DFT results

Calculations on Fe2Pt3Ni2 (Cm) (-3% biaxial strain in the (010) plane) with DFT-PBEsol yield a lattice constant a of 8.439 Å, a lattice constant b of 2.757 Å, a lattice constant c of 7.552 Å, a density of 15.44 g/cm³, a mean distance to the nearest neighbour of 2.485 Å and a shortest distance from Fe to its first shell of neighbours of 2.405 Å.
Calculations on Cs₃RuO₄ (I4/mmm) with DFT-PBEsol yield a net moment of 0.1 μB per atom.
With DFT-HSE06, we obtain for Pb₃MgSe₄ (R-3m) (-1.5% [1-100] uniaxial strain) a calculated smallest direct gap of 0.945 eV.
Calculations on Co3Zn2Sn (P-3m1) with rMS-RPBEl yield a volume of 13 Å³ per atom.